First-principles data

## gaseous NbCl4(hmds), hmds: bis(trimethylsilyl)amido
PBE0-D3(BJ) results
smallest Nb-Cl interatomic distance, central atom to ligand: 2.299 Å
longest Nb–Cl coordination distance at the Nb center: 2.351 Å
Nb-N bond distance, center to ligand: 1.891 Å
IAO partial charge of the central Nb atom: 1.35 e
QTAIM charge on the central Nb: 2.46 e

## gaseous NbCl5(NH3)⁻, doublet, anion of: amminepentachloroniobium
ωB97X-D3(BJ) results
shortest Nb–Cl bond length (central atom to ligand): 2.319 Å
center-to-ligand d_max(Nb–Cl): 2.414 Å
Nb–N distance: 2.311 Å
minimum Cl-Nb-Cl angle: 87 deg
∠(Cl–Nb–Cl)_max: 163 deg
smallest chlorine–niobium–nitrogen angle: 78 deg